First-principles data

Σ9 symmetric tilt CSL boundary in fcc Al with boundary plane (221) and misorientation axis [1-10] by r²SCAN → nearest-neighbour Al–Al spacing (minimum) 2.68 angstrom
bond-breaking step that turns adsorbed IrF6 into adsorbed IrF5 plus fluorine adatom on Al/Ir-terminated IrAl(110) by r²SCAN+rVV10//rev-vdW-DF2 (remark: the same calculation in rev-vdW-DF2 missed its lab check; the surface itself rearranges; it probably has a faster way to split) → E_TS − E_IS, with the adsorbed reactant as initial state 0.04 eV, energy of the activated complex relative to the reactant in the gas phase -4.51 eV
gas-phase reaction AlH2(nPr) → AlH3 + propene by ωB97M(2)//PBE0-D3(BJ) (remark: the same calculation in ωB97M-V missed its lab check; the saddle lies below the separated products) → Δ‡H at 298 K (one step) 110.1 kJ mol⁻¹
WN (Pm-3m), dissolved Al, rich limits set by the pure elements or spontaneous vacancies, ignoring other compounds by optB86b-vdW on r²SCAN geometries (remark: not checked against measurements; this route is in doubt) → activation energy for interstitial diffusion at equilibrium under W-rich conditions, referenced to the most stable site 7.25 eV, activation energy for interstitial diffusion at equilibrium under N-rich conditions, referenced to the most stable site 7.25 eV
3C-silicon carbide, Fe_{i}, neutral defect with 2 unpaired electrons, concentration 1 × 10²⁰ cm⁻³, T = 300 K, RTA by r²SCAN + T-matrix and Boltzmann transport (remark: this method missed its lab check; leaves out scattering by the defect's spin or reorientation; may not be converged in the phonon mesh) → frequency up to which the spectral thermal conductivity integrates to 50% of κ_lat 1.9 THz, phonon mean free path ℓ at which the normalised accumulated κ is 50% 4100 nm
adsorbed AlF(CH3CH(CH2)CH3)2 on the aluminum-terminated (110) surface of Al3Ti by detailed balance with unit sticking on r²SCAN+rVV10//rev-vdW-DF2 (remark: the same calculation in rev-vdW-DF2 missed its lab check on binding energies; some starts fell apart, so it may be short-lived) → log₁₀ of the desorption rate coefficient in s⁻¹ at 200 °C 0.3, log₁₀ of the desorption rate coefficient in s⁻¹ at 300 °C 3.5, log₁₀ of the desorption rate coefficient in s⁻¹ at 400 °C 5.8
chlorine substituting for oxygen in amorphous In2O3, site: O, original bonds: O–In 2.09 Å, O–In 2.14 Å, O–In 2.17 Å by r²SCAN (remark: a learned potential made the glass; not checked against measurements; one site in one model) → O vacancy filling energy relative to ½Cl2 (q = +2 empty, q = +1 filled, E_F at the CBM, negative if exothermic) -0.81 eV
a 3-atom Co cluster on TiN(111), with a full layer of F in the places of the next N, lowest form found, unreacted with the surface by RPBE (remark: the same calculation in r2SCAN+rVV10 missed its lab check; rests on an intact structure that is metastable against reacting with the surface; a cluster changed between flat and heaped in this method; an idealized termination) → average adatom–adatom binding energy per atom of the cluster, isolated-adatom reference (positive = attractive) 0.81 eV, E_detach (one atom to an isolated adatom) 1.41 eV, formation energy per atom relative to the bulk metal 2.78 eV, average binding energy per atom of the supported cluster, free-atom reference (positive = bound) 1.57 eV
YF3(010) slab, ligand transfer F* + Hhfac → hfac* + HF, which hands hfac to a top Y atom (originally bonded to 8 F), periodic surface cell, 1.66 nm² in area by RPBE//r²SCAN+rVV10 (remark: r2SCAN+rVV10 missed its lab check on barriers; the product has a lower form) → highest overall barrier between any state and a later state, with the desorption step counted 1.13 eV
an isolated pair of neutral Li and Al atoms, lowest electronic state found, head-on collision, by centre-of-mass energy by scalar-relativistic r²SCAN (remark: not checked against measurements) → minimum approach distance at an energy of 1000 eV 0.1969 angstrom, minimum approach distance at an energy of 3000 eV 0.1028 angstrom
antipolar Pbca-ZrO2 with 3.12% of the host cations replaced by lutetium and 3.12% by niobium, no applied stress, one SQS realization with cell contents Zr30LuNbO64 by HSE06 on r²SCAN+rVV10 geometries (remark: not checked against measurements) → highest occupied level relative to that of the polar Pca2_1 phase, aligned at the anions -0.13 eV, conduction-band-minimum shift from the polar Pca21 phase's value, anion-aligned -0.06 eV
the gas-phase dissociation AlMe(vinyl) → Al(vinyl) + CH3 by PBE0-D3(BJ)//ωB97X-D3(BJ) (remark: not checked against measurements) → BDE(0 K) 1.96 eV
beta-silicon nitride (P63/m), Ge_{Si}-O_{i} complex, charge -1, spin 1/2, about C1 symmetry, nucleus: Ge with 4 N at 1.82 to 1.83 Å, part of the defect, 2.71 Å from the atom with the most spin by r²SCAN on HSE06 geometries (remark: this charge is never the stable one; the isotropic part lacks core polarization) → isotropic component of the germanium-73 hyperfine tensor 0.20 MHz, ⁷³Ge anisotropic hf coupling A_aniso (A∥ = A_iso + 2A_aniso) -0.18 MHz
polar Pca2₁ HfO2 with cation-site fractions of 6.25% Al and 6.25% Ta, film orientation (001), biaxial strain 0%, alloy model: one Hf28Al2Ta2O64 SQS, domain state: single, tensor axes: 1 = long axis, 3 = P direction from the fluorite reference by r²SCAN (remark: not checked against measurements) → piezoelectric stress constant e33 -1.53 C m⁻², piezoelectric stress constant e31 -2.85 C m⁻², piezoelectric stress constant e32 -1.76 C m⁻², piezoelectric stress constant e15 -0.53 C m⁻², piezoelectric stress constant e24 0.64 C m⁻²
SiICH3* on Si-terminated Mo3Si(110) by r²SCAN+rVV10//rev-vdW-DF2 (remark: the same calculation in rev-vdW-DF2 missed its lab check) → formation energy relative to CH4(g), SiH4(g), HI(g) and H2(g) -1.77 eV
AlCl3 on Ge(100)(2×1) with a single SH and a single H on each dimer, the SH groups aligned on one side of the row, not dissociated, surface concentration 0.78E14 cm-2 by RPBE-D3//r²SCAN+rVV10 (remark: not checked against measurements; counts from the monomer, though the vapour can be largely dimers) → E_slab+ads − E_slab − E_ads,free -1.26 eV
monoclinic ZrO2 (P21/c), Ti on Zr's site by r²SCAN with HSE06 band edges (remark: less sure for a partly filled d or f shell; a charge may not be stable; the host's gap may be too narrow; this method missed its lab check) → (-/2-) thermodynamic transition level above the valence band edge 4.92 eV, (-/2-) thermodynamic transition level below the conduction band edge 0.28 eV
amorphous Ga-Zn oxide (Ga:Zn = 2:1), O atom (bonded to 3 Ga; 3.07 Å from the defect) at interstitial H (charge -1; as a hydroxyl; nearest metals Zn at 2.4 Å, Zn at 2.5 Å, Zn at 2.6 Å, Zn at 2.8 Å and Ga at 2.8 Å) by HSE06 on r²SCAN geometries (remark: such values missed their lab check; a learned potential made the glass; metals trap two of the electrons, and in HSE06 such forms are almost never as stable as charge +1; includes a lasting rearrangement of the glass) → nuclear quadrupole coupling constant C_Q of ¹⁷O 3.70 MHz
the gas-phase dissociation WCl5(NCO)⁻ → WCl4(NCO)⁻ + Cl by ωB97M-V//ωB97X-D3(BJ) (remark: not checked against measurements; far from the other functionals) → energy change on dissociation at 0 K 2.81 eV
Cu substituting for Ti in amorphous Ru50Ti50, sample mean, one value per site by r²SCAN (remark: not checked against measurements; a learned potential made the glass; only 1 site gave a value) → substitutional formation energy referenced to bulk Cu and bulk Ti 1.10 eV
gas-phase dissociative ionization e⁻ + TiCp2Cl2 → TiCp2Cl⁺ + Cl + 2 e⁻ by PBE0-D3(BJ)//ωB97X-D3(BJ) (remark: not checked against measurements) → 0 K thermochemical limit for the reaction 9.84 eV
baddeleyite-type hafnium oxide, Cu_{i}, Δμ_i = 0 for all elements, relative to the elemental phases by r²SCAN with HSE06 band edges (remark: a lower state may be missing; not checked against measurements) → formation energy ΔE_f with the Fermi level at the center of the bandgap 2.62 eV, lowest-formation-energy charge state at midgap 1 e
BaAlGe (P-6m2), r2SCAN structure by r²SCAN + Boltzmann transport with a constant relaxation time (remark: this method missed its lab check on Hall coefficients for a constant mean free path; the lattice has imaginary phonons at 295 K in one or more functionals; so anisotropic that a polycrystal's value can lie far from the mean) → ordinary low-field Hall coefficient R_H for B ∥ a at 295 K (negative for electrons) 5.14 ×10⁻¹⁰ m³/C, 295 K low-field ordinary Hall coefficient (B along c, electrons negative, holes positive) -2.94 ×10⁻¹⁰ m³/C, low-field ordinary Hall constant at 295 K, averaged over field directions (positive if hole-like) 2.45 ×10⁻¹⁰ m³/C
dissociation of NbFCl4⁻ into NbFCl3 and Cl⁻ in the gas phase by ωB97M-V//ωB97X-D3(BJ) (remark: not checked against measurements) → energy change on dissociation at 0 K 2.73 eV